DFT results

* monoclinic AlCu(001) surface (space group C2/m), outer planes as cut: Cu/Cu/Al/AlCu at depths of 0.0/0.1/1.3/1.4 Å, axes: 12.1 × 4.1 × 6.9 Å: rev-vdW-DF2 (remark: not checked against measurements) work function 4.9 eV
* cubic AlNi (space group Pm3̄m), (5 5 1̄)-oriented surface, unreconstructed, vicinal to (110), most stable step-edge termination (PBEsol, mid-range chemical potentials), lowest-coordinated atom 7-fold Al, excess of 0.5 Al atoms per period relative to bulk plus terraces: DFT (PBEsol) (remark: not checked against measurements) work function 4.7 eV
* PtSi (space group Pnma), (201) surface, outer planes as cut: Pt/Si/Pt/Si at depths of 0.0/0.1/0.3/0.6 Å, axes: 5.7 × 3.6 × 6.0 Å: rev-vdW-DF2 (remark: not checked against measurements) work function 5.3 eV; vs observed: PtSi (Pnma): work function = 5.4 eV (300 K)
* Rh(111) with In in a quarter of its top layer: RPBE (remark: the added element's arrangement is assumed) work function 4.5 eV